We ran PET-OMAD-S (machine-learned potential) on tetragonal Ta4V3W in P4/mmm, tetragonal and found that its Voigt–Reuss–Hill shear modulus is 30.09 GPa, its polycrystalline Young's modulus (Hill) is 85.56 GPa, its elastic stiffness c11 is 234.8 GPa, its elastic stiffness c12 is 154.3 GPa, its elastic stiffness c13 is 156.5 GPa and its elastic stiffness c33 is 236.0 GPa.
We ran rVV10 on triclinic C10H8Br2F2Sb2Pt in P-1, triclinic and found that its Voigt–Reuss–Hill shear modulus is 6.10 GPa, its polycrystalline Young's modulus (Hill) is 16.33 GPa and its Hill-averaged Poisson ratio is 0.339.
We ran r²SCAN+rVV10 on monoclinic SSe7Sn3Zr in Cm, monoclinic and found that its Voigt–Reuss–Hill shear modulus is 18.93 GPa, its polycrystalline Young's modulus (Hill) is 47.45 GPa and its Hill-averaged Poisson ratio is 0.253.
We ran r2SCAN on orthorhombic O3PbZn2 in Immm, orthorhombic and found that its Voigt–Reuss–Hill shear modulus is 49.67 GPa, its polycrystalline Young's modulus (Hill) is 133.2 GPa, its Hill-averaged Poisson ratio is 0.340, its polycrystalline longitudinal sound velocity is 4.916 km/s and its aggregate shear-wave velocity VS is 2.419 km/s.
When Li2CdGeS4 in I-42m is calculated with PET-MAD-S 1.6 (machine-learned potential), the Voigt–Reuss–Hill shear modulus is 19.52 GPa, the polycrystalline Young's modulus (Hill) is 51.00 GPa, the elastic stiffness c11 is 65.28 GPa, the elastic stiffness c12 is 43.97 GPa, the elastic stiffness c13 is 33.13 GPa and the elastic stiffness c33 is 51.76 GPa.
When BaPdAs in P-6m2 is calculated with PET-MAD-S 1.6 (machine-learned potential), the Voigt–Reuss–Hill shear modulus is 24.89 GPa, the polycrystalline Young's modulus (Hill) is 66.00 GPa, the elastic stiffness c11 is 111.0 GPa, the elastic stiffness c12 is 73.88 GPa, the elastic stiffness c13 is 30.24 GPa and the elastic stiffness c33 is 92.76 GPa.
We ran rVV10 on VWMoSe6 in P3m1 and found that its Voigt–Reuss–Hill shear modulus is 28.75 GPa, its polycrystalline Young's modulus (Hill) is 71.88 GPa, its elastic stiffness c11 is 155.9 GPa, its elastic stiffness c12 is 41.83 GPa, its elastic stiffness c13 is 16.22 GPa and its elastic stiffness c33 is 48.41 GPa.
We ran MACE-MPA-0 (machine-learned potential) on rhombohedral Al2B3Ga2Sb7 in R3m, rhombohedral and found that its Voigt–Reuss–Hill shear modulus is 27.41 GPa, its polycrystalline Young's modulus (Hill) is 71.97 GPa, its elastic stiffness c11 is 98.76 GPa, its elastic stiffness c12 is 41.43 GPa, its elastic stiffness c13 is 44.40 GPa and its elastic stiffness c33 is 123.1 GPa.
We ran PET-OMat-S (machine-learned potential) on trigonal Ag2KSe2Tl in P-3m1, trigonal and found that its Voigt–Reuss–Hill shear modulus is 13.52 GPa, its polycrystalline Young's modulus (Hill) is 34.96 GPa, its elastic stiffness c11 is 67.42 GPa, its elastic stiffness c12 is 33.92 GPa, its elastic stiffness c13 is 14.81 GPa and its elastic stiffness c33 is 27.29 GPa.
We ran MACE-MPA-0 (machine-learned potential) on tetragonal CaPt3Sc2 in P4/mmm, tetragonal and found that its Voigt–Reuss–Hill shear modulus is 36.30 GPa, its polycrystalline Young's modulus (Hill) is 96.23 GPa, its elastic stiffness c11 is 123.1 GPa, its elastic stiffness c12 is 72.08 GPa, its elastic stiffness c13 is 72.15 GPa and its elastic stiffness c33 is 151.9 GPa.
We ran EAM (force field) on ZrMo3 in Fm-3m and found that its Voigt–Reuss–Hill shear modulus is 92.75 GPa, its polycrystalline Young's modulus (Hill) is 245.7 GPa, its elastic stiffness c11 is 344.9 GPa, its elastic stiffness c12 is 178.1 GPa, its elastic stiffness c44 is 99.53 GPa and its Hill-averaged Poisson ratio is 0.325.
We ran PET-MAD-S 1.6+D3(BJ) (machine-learned potential) on trigonal S4Se2Sn2Ti in P3m1, trigonal and found that its Voigt–Reuss–Hill shear modulus is 23.21 GPa, its polycrystalline Young's modulus (Hill) is 58.13 GPa, its elastic stiffness c11 is 124.6 GPa, its elastic stiffness c12 is 36.09 GPa, its elastic stiffness c13 is 12.28 GPa and its elastic stiffness c33 is 41.09 GPa.
We ran PET-MAD-S 1.6 (machine-learned potential) on tetragonal PbMoO4 (lead(II) molybdate) in I4_1/a, tetragonal (under 16 GPa) and found that its Voigt–Reuss–Hill shear modulus is 20.35 GPa, its polycrystalline Young's modulus (Hill) is 58.17 GPa, its elastic stiffness c11 is 192.9 GPa, its elastic stiffness c12 is 156.3 GPa, its elastic stiffness c13 is 104.0 GPa and its elastic stiffness c33 is 154.9 GPa. In the lab, PbMoO4 (I41/a) at ambient pressure shows a shear modulus of 25.05 GPa (298 K, Hill average from single-crystal elastic constants, ultrasonic pulse), a Young's modulus of 66 GPa, a C11 of 108 GPa (single crystal, 293 K) and a C13 of 50.7 GPa (single crystal, 293 K). In the lab, PbMoO4 (wulfenite, I41/a) at ambient pressure shows a C12 of 68 GPa (298 K) and a C33 of 92 GPa (298 K).
When LiNbO3-type magnesium metatitanate in R3c, rhombohedral is calculated with rigid-ion Morse (force field), the Voigt–Reuss–Hill shear modulus is 103.7 GPa, the polycrystalline Young's modulus (Hill) is 264.3 GPa, the elastic stiffness c11 is 344.7 GPa, the elastic stiffness c12 is 127.0 GPa, the elastic stiffness c13 is 119.3 GPa and the elastic stiffness c33 is 333.1 GPa.
When HgZnTe2 in P63mc is calculated with PET-OMat-S (machine-learned potential), the Voigt–Reuss–Hill shear modulus is 15.88 GPa, the polycrystalline Young's modulus (Hill) is 41.73 GPa, the elastic stiffness c11 is 57.95 GPa, the elastic stiffness c12 is 29.29 GPa, the elastic stiffness c13 is 23.14 GPa and the elastic stiffness c33 is 69.97 GPa.
We ran PET-OMat-S (machine-learned potential) on hexagonal FeB2 (iron diboride) in P6/mmm, hexagonal (at the lattice parameters of TaB2) and found that its Voigt–Reuss–Hill shear modulus is 37.65 GPa, its polycrystalline Young's modulus (Hill) is 101.0 GPa, its elastic stiffness c11 is 356.9 GPa, its elastic stiffness c12 is 149.4 GPa, its elastic stiffness c13 is 82.40 GPa and its elastic stiffness c33 is 59.66 GPa.
We ran PET-OMat-S (machine-learned potential) on orthorhombic Ge4HfMo2V3 in Amm2, orthorhombic and found that its Voigt–Reuss–Hill shear modulus is 72.86 GPa, its polycrystalline Young's modulus (Hill) is 190.5 GPa, its Hill-averaged Poisson ratio is 0.307, its polycrystalline longitudinal sound velocity is 5.470 km/s, its aggregate shear-wave velocity VS is 2.886 km/s and its ΘD (elastic) is 385.7 K.
When CoMo2Ni3GeSi5 in P4mm is calculated with MACE-MPA-0 (machine-learned potential), the Voigt–Reuss–Hill shear modulus is 57.41 GPa, the polycrystalline Young's modulus (Hill) is 153.5 GPa and the Hill-averaged Poisson ratio is 0.337.
When monoclinic Br6C6 in P2_1/c, monoclinic is calculated with PET-MAD-S 1.6+D3(BJ) (machine-learned potential), the Voigt–Reuss–Hill shear modulus is 6.08 GPa, the polycrystalline Young's modulus (Hill) is 15.78 GPa and the Hill-averaged Poisson ratio is 0.299.
We ran PET-OMat-S (machine-learned potential) on tetragonal CoRuW2 in P4/mmm, tetragonal and found that its Voigt–Reuss–Hill shear modulus is 108.3 GPa, its polycrystalline Young's modulus (Hill) is 287.8 GPa, its elastic stiffness c11 is 347.9 GPa, its elastic stiffness c12 is 258.2 GPa, its elastic stiffness c13 is 227.2 GPa and its elastic stiffness c33 is 392.0 GPa.
We ran SevenNet-0+D3(BJ) (machine-learned potential) on monoclinic K2LaO4Y in P2/m, monoclinic and found that its Voigt–Reuss–Hill shear modulus is 38.71 GPa, its polycrystalline Young's modulus (Hill) is 99.58 GPa, its Hill-averaged Poisson ratio is 0.286, its polycrystalline longitudinal sound velocity is 5.386 km/s, its aggregate shear-wave velocity VS is 2.947 km/s and its ΘD (elastic) is 378.8 K.
When Nd3GeN in Pm-3m is calculated with PET-OMat-S (machine-learned potential), the Voigt–Reuss–Hill shear modulus is 45.28 GPa, the polycrystalline Young's modulus (Hill) is 114.2 GPa, the elastic stiffness c11 is 166.8 GPa, the elastic stiffness c12 is 35.72 GPa, the elastic stiffness c44 is 35.21 GPa and the Hill-averaged Poisson ratio is 0.261.
We ran PET-OMat-S (machine-learned potential) on monoclinic Co2FeNi2Pt4 in Cm, monoclinic and found that its Voigt–Reuss–Hill shear modulus is 90.07 GPa, its polycrystalline Young's modulus (Hill) is 207.1 GPa, its Hill-averaged Poisson ratio is 0.150, its polycrystalline longitudinal sound velocity is 3.823 km/s, its aggregate shear-wave velocity VS is 2.454 km/s and its ΘD (elastic) is 339.4 K.
When monoclinic AsAuSe4 in C2/c, monoclinic is calculated with SevenNet-l3i5 (machine-learned potential) (remark: doubtful: it relaxed to a cell whose proportions differ from the given one's by over 8%), the Voigt–Reuss–Hill shear modulus is 6.55 GPa, the polycrystalline Young's modulus (Hill) is 16.39 GPa, the Hill-averaged Poisson ratio is 0.251, the polycrystalline longitudinal sound velocity is 1.827 km/s, the aggregate shear-wave velocity VS is 1.053 km/s and the ΘD (elastic) is 115.3 K.